Calculated properties

Crystal	Space group	System	Functional	Remark	Result
ZrSnSi2O8	I-4	1 + 1 superlattice	AM05	doubtful	reciprocal of the direction-averaged inverse hole effective mass 1.490 mₑ
MgHgCd2Se4	I-4	1 + 1 superlattice	optB88-vdW	-	reciprocal of the direction-averaged inverse hole effective mass 0.177 mₑ
SnPbMg2Se2Te2	P3m1	2 + 2 superlattice	DFT-PBEsol	-	reciprocal of the direction-averaged inverse hole effective mass 0.718 mₑ
KNaYb2Se4	P-6m2	1 + 1 superlattice	DFT (r2SCAN)	-	reciprocal of the direction-averaged inverse hole effective mass 0.501 mₑ
ordered Mg0.5Zn0.5Se	Cmmm	1 + 1 superlattice	DFT (r2SCAN)	-	reciprocal of the direction-averaged inverse hole effective mass 0.670 mₑ
TlAgS	P4/nmm	-	DFT (LDA)	-	reciprocal of the direction-averaged inverse hole effective mass 0.648 mₑ
Cd2ZnHgS4	Pc	2 + 2 superlattice	DFT (LDA)	-	reciprocal of the direction-averaged inverse hole effective mass 0.249 mₑ
ZnGePSb	Cc	-	DFT-PBEsol	-	reciprocal of the direction-averaged inverse hole effective mass 0.095 mₑ
Sn2ZnCdTe4	P3m1	1 + 1 superlattice	r2SCAN+rVV10	doubtful: the gap is so narrow that the bands may be inverted	reciprocal of the direction-averaged inverse hole effective mass 0.309 mₑ
LaAlTeSe	Pm	1 + 1 superlattice	DFT (r2SCAN)	-	reciprocal of the direction-averaged inverse hole effective mass 0.276 mₑ; modulus of rigidity (Hill average) 30.50 GPa; Young's modulus E in the Hill approximation 76.65 GPa; Poisson's ratio from the Hill-averaged bulk and shear moduli 0.257; polycrystalline longitudinal elastic wave velocity v_l 4.097 km/s; S-wave velocity of the polycrystalline material 2.344 km/s
KCuC2	P42/mmc	-	hybrid DFT (HSE06)	doubtful	reciprocal of the direction-averaged inverse hole effective mass 1.183 mₑ
KNaCu2Te2	P-3m1	-	optB88-vdW	-	reciprocal of the direction-averaged inverse hole effective mass 0.199 mₑ; modulus of rigidity (Hill average) 21.07 GPa; Young's modulus E in the Hill approximation 52.99 GPa; C11 99.06 GPa; C12 40.59 GPa; C13 16.29 GPa